Calculated properties

| formula | space group | system | functional | remark | result |
|---|---|---|---|---|---|
| AlGaZn$_4$As$_2$Se$_4$ | C222 | - | r²SCAN | - | shallow-donor binding energy in the hydrogenic effective-mass approximation 15.7 meV; a$_B$* of a hydrogen-like donor 43.3 Å; ε$_{static}$ (point-charge screening) 10.6 |
| SnCuNiMg | F$\bar{4}$3m | - | HSE06 | - | net magnetization 0.00 μB per atom |
| Ga3AlO6 | Pna21 | - | r²SCAN+rVV10, averaged at 300 K | - | direction-averaged hole mass 6.12 m_e |
| Na$_4$P$_2$S$_6$ (sodium hexathiohypodiphosphate) | C2/m | - | r²SCAN+rVV10 | - | cell volume per atom 22.1 Å^3/atom |
| AlSb | F-43m | (331) surface | r²SCAN | may be polar | specific surface energy 0.86 J/m^2 |
| AlSr$_3$LiSb$_2$Se$_2$ | P2/m | (10$\bar{1}$) slab | r²SCAN+rVV10 | - | specific surface energy 0.62 J/m^2 |
| TlVMoO6 | P-1 | - | PBEsol | - | calculated E$_g$ (direct) 2.21 eV |
| Hf$_3$C$_2$Te | P6$_3$/mmc | - | r²SCAN | - | cell volume per atom 15.8 Å^3/atom |